{"compound": "Cu2GaSe2S", "space_group": "Cc", "method": "DFT (r2SCAN)", "net magnetic moment μ [μB per atom]": 0.00}